Simulation summary

Formula	Space group	System	Functional	Remark	Result	observed
In4Ga2P3As3	Cm	-	rSCAN	doubtful: it includes the strain energy of another functional's geometry	formation energy -0.39 eV per atom	-
BiAlO3	R3	-	PBE	-	electron effective mass 1.40 m_0	-
GaAl3O6	R3	(11-20) plane strained biaxially by -0.75%	PBEsol	-	unit-cell edge length a 4.811 Å; c-axis length 13.02 Å; crystallographic density D_x 4.678 g cm⁻³; mean nearest-neighbor separation 1.865 Å; minimum distance from Al to its nearest neighbors 1.856 Å; maximum first-shell Al–neighbour separation r_max 1.982 Å	-
Y2PdO4	I4/mmm	-	MACE-MPA-0 (machine-learned potential)	-	volume per atom 13.4 Å³/atom	-
SnHg3S4	P4/mmm	-	SevenNet-l3i5 (machine-learned potential)	doubtful: it includes the strain energy of another functional's geometry	formation energy -0.08 eV per atom	-
Ca2InTaO6	P4/mmm	-	SevenNet-0 (machine-learned potential)	-	formation energy -2.53 eV per atom	-
PbIn2ZrO6	R32	under an applied pressure of 3 GPa	PET-OMat-S (machine-learned potential)	-	volume per atom 13.7 Å³/atom	-
AlCu	P4/mmm	-	PBE	-	lowest zone-center optical phonon frequency (negative if imaginary) 223.8 cm^-1	-
Ga3PAs2	Imm2	-	PBEsol	-	calculated band gap 0.84 eV	-
3C-silicon carbide	-	(001) plane strained biaxially by +3%	PBEsol	-	lowest zone-center optical phonon frequency (negative if imaginary) 747.0 cm^-1; average ε_∞ 7.216; n_∞ (orientational average) 2.686; refractive index difference n_e − n_o -0.039	unstrained SiC (3C, F-43m): electronic permittivity = 6.52, refractive index = 2.55 (300 K, infrared); unstrained SiC (moissanite, P63mc): size of the birefringence = 0.043 (synthetic)
TiCo2Ta	P4/mmm	+1.2% shear, axes [001] and [110]	PBEsol	-	average DOS within approximately ±0.4 eV of the Fermi level 1.083 states/eV per atom; largest on-site spin moment 0.833 μ_B; strain energy E_s 0.425 meV atom⁻¹; shearing stress (τ) 0.870 GPa	-
HgMn3Te4	P-3m1	without spin polarization	PBEsol	doubtful: it includes the strain energy of another functional's geometry	energy relative to the FM-initialized state 293.2 meV per Mn atom	-